* Ti₂VSi₃C₆ (P3m1), P = 2 GPa: rSCAN near-Fermi-level density of states (DOS, window half-width ≈ 0.4 eV) 0.276 states/eV per atom
* Sn₃Ge₂C₇ (P3m1): GGA-PBEsol near-Fermi-level density of states (DOS, window half-width ≈ 0.4 eV) 0.079 states/eV per atom
* FeMn₂Ba₃O₉ (P3m1), (0001)-plane biaxial strain: +1.5%, cell clamped out of plane: BEEF-vdW near-Fermi-level density of states (DOS, window half-width ≈ 0.4 eV) 0.470 states/eV per atom, spin polarization near EF 26.26 %, largest local magnetic moment (spin contribution) 3.284 μB
* In₂Sr₃O₄Te₂ (R3̄m): rVV10 near-Fermi-level density of states (DOS, window half-width ≈ 0.4 eV) 0.255 states/eV per atom
* TiW₃Zr₂C₆ (P4mm), biaxial ε∥ = +2%, (100) plane: vdW-DF near-Fermi-level density of states (DOS, window half-width ≈ 0.4 eV) 0.390 states/eV per atom
* Ru2PdNi3GeSi2 (Amm2), Amm2 order with 33% unlike pairs: r2SCAN meta-GGA near-Fermi-level density of states (DOS, window half-width ≈ 0.4 eV) 0.517 states/eV per atom, energy per atom referenced to the Amm2-ordered phase with 67% unlike pairs -16.57 meV atom⁻¹
* Hf3ZrSe3Te5 (P3m1): vdW-DF-cx near-Fermi-level density of states (DOS, window half-width ≈ 0.4 eV) 0.244 states/eV per atom
* TaNb6Co6 (R-3m), +1.5% biaxial strain in the (10-10) plane: vdW-DF-cx near-Fermi-level density of states (DOS, window half-width ≈ 0.4 eV) 1.138 states/eV per atom
* La₃Te₄ (I4̄3d), uniaxial strain ∥ [110]: +1%: r2SCAN meta-GGA near-Fermi-level density of states (DOS, window half-width ≈ 0.4 eV) 0.792 states/eV per atom, strain energy 0.611 meV atom⁻¹, σ (uniaxial, tension positive) 0.562 GPa
* W₂Sc₂BC₂ (P1), biaxial ε∥ = +0.8%, (001) plane: GGA-PBEsol near-Fermi-level density of states (DOS, window half-width ≈ 0.4 eV) 0.430 states/eV per atom, strain energy 2.097 meV atom⁻¹, direction-averaged in-plane stress σip (positive for tension) 3.138 GPa
* GaAlIn₂Zr₄ (Cmmm), biaxial ε∥ = +1%, (001) plane: r2SCAN-L near-Fermi-level density of states (DOS, window half-width ≈ 0.4 eV) 0.659 states/eV per atom
* NiPd₂ (I4/mmm), ferromagnetic configuration: HSE06 hybrid DFT (remark: doubtful: the run may have ended in a false, metastable or unconverged electronic or spin state) near-Fermi-level density of states (DOS, window half-width ≈ 0.4 eV) 0.312 states/eV per atom, spin polarization near EF -34.88 %, largest local magnetic moment (spin contribution) 1.322 μB
* CoAg2Sb8 (P-1), on the lattice of CoNi2Sb8: LDA (VWN) near-Fermi-level density of states (DOS, window half-width ≈ 0.4 eV) 0.443 states/eV per atom
* GeSn₃S₇Te (P3m1): SOGGA near-Fermi-level density of states (DOS, window half-width ≈ 0.4 eV) 0.182 states/eV per atom
* NbAs₆O₁₂ (R3̄): HSE06 hybrid DFT near-Fermi-level density of states (DOS, window half-width ≈ 0.4 eV) 0.216 states/eV per atom
* cobalt digermanide (Cmce), uniaxial strain ∥ [100]: +2%: r2SCAN meta-GGA near-Fermi-level density of states (DOS, window half-width ≈ 0.4 eV) 0.397 states/eV per atom, strain energy 3.392 meV atom⁻¹, σ (uniaxial, tension positive) 3.836 GPa
* GaAlSr₆O₂ (P4/mmm), P4/mmm-ordered, unlike-pair fraction 67%: GGA-PBEsol near-Fermi-level density of states (DOS, window half-width ≈ 0.4 eV) 0.705 states/eV per atom, ΔE relative to the Fm3̄m configuration -0.182 meV atom⁻¹
* TiReS4 (P-3m1): GGA-PBEsol near-Fermi-level density of states (DOS, window half-width ≈ 0.4 eV) 0.623 states/eV per atom, largest local magnetic moment (spin contribution) 0.000 μB
* In₄PdNi₇ (P6̄m2): r2SCAN meta-GGA near-Fermi-level density of states (DOS, window half-width ≈ 0.4 eV) 0.784 states/eV per atom
* Ge₅S₆ (R3̄m): r2SCAN+rVV10 (remark: doubtful: it relaxed to a cell whose proportions differ from the given one's by over 8%) near-Fermi-level density of states (DOS, window half-width ≈ 0.4 eV) 0.249 states/eV per atom
* AgCuHgGeTe4 (P1): GGA-PBEsol near-Fermi-level density of states (DOS, window half-width ≈ 0.4 eV) 0.277 states/eV per atom, ΔE relative to the I4̄ configuration 28.25 meV atom⁻¹
* vanadium dioxide (Cmcm): GGA-PBEsol near-Fermi-level density of states (DOS, window half-width ≈ 0.4 eV) 0.434 states/eV per atom, spin polarization near EF 84.59 %, largest local magnetic moment (spin contribution) 1.569 μB
* BaPbTiNbO6 (I4/mmm), at 4.5 GPa: r2SCAN meta-GGA near-Fermi-level density of states (DOS, window half-width ≈ 0.4 eV) 0.229 states/eV per atom
* Ni5CuSb2 (R3m), R3m order with 75% unlike pairs: HSE06 hybrid DFT near-Fermi-level density of states (DOS, window half-width ≈ 0.4 eV) 0.421 states/eV per atom
* Au8In3Sn (R3m): r2SCAN meta-GGA near-Fermi-level density of states (DOS, window half-width ≈ 0.4 eV) 0.369 states/eV per atom
* Pd₄Co₂Fe₂As₃P (Fmm2), [010], [001] shear strain component = +3.6%: optB86b-vdW near-Fermi-level density of states (DOS, window half-width ≈ 0.4 eV) 0.818 states/eV per atom
* Ga7P2N4Sb (R3m): HSE12s near-Fermi-level density of states (DOS, window half-width ≈ 0.4 eV) 0.097 states/eV per atom
* BiCr₂Te₆ (P3̄1m), ferromagnetic configuration: DFT-LDA near-Fermi-level density of states (DOS, window half-width ≈ 0.4 eV) 0.556 states/eV per atom, spin polarization near EF 11.30 %, largest local magnetic moment (spin contribution) 2.276 μB
* BiSnIn (Pnma), (010)-plane biaxial strain: +1.5%, cell clamped out of plane: OFR2 near-Fermi-level density of states (DOS, window half-width ≈ 0.4 eV) 0.557 states/eV per atom
* Cr₉W₄ (R3̄m), biaxial ε∥ = -2.4%, (0001) plane: HSE06 hybrid DFT near-Fermi-level density of states (DOS, window half-width ≈ 0.4 eV) 0.662 states/eV per atom, strain energy 28.31 meV atom⁻¹, direction-averaged in-plane stress σip (positive for tension) -15.98 GPa
* V₄Hf₃N₇ (C2/m), at the lattice parameters of Hf₃Nb₄N₇: r2SCAN+SOC near-Fermi-level density of states (DOS, window half-width ≈ 0.4 eV) 0.267 states/eV per atom
* Ag2CuSn9 (C2/m): WC near-Fermi-level density of states (DOS, window half-width ≈ 0.4 eV) 0.449 states/eV per atom